Computed values

## Ge₃Si₇ (R3m)
LDA results
computed bandgap: 0.53 eV
lab value: Si0.7Ge0.3 (alloy, amorphous): optical gap = 1.55 eV (film, hydrogenated (a-Si1-xGex:H), glow discharge)

## Ag₂IBr (Imm2)
revTPSS results
computed bandgap: 0.78 eV

## SnS₂ (Fd-3m)
HSE06@PBE results
computed bandgap: 1.94 eV
lab value: SnS2 (CdI2 type, berndtite, P-3m1): band gap = 2.2 eV

## Mg₃ZnTe₄ (P-43m)
r²SCAN results
computed bandgap: 2.41 eV

## rutile SnO₂ (P4₂/mnm)
GW (G0W0 from PBE) results
computed bandgap: 2.43 eV
lab value: band gap = 3.5 eV (n-type electrode)

## RuAs (P63/mmc)
GGA-PBEsol results
computed bandgap: 0.00 eV

## AlNbO4 (P-4m2), on the lattice of ScNbO4
HSE06 results
computed bandgap: 3.10 eV

## MgW (Cmmm), under biaxial strain of -1.5% in the (001) plane
GGA-PBE results
computed bandgap: 0.00 eV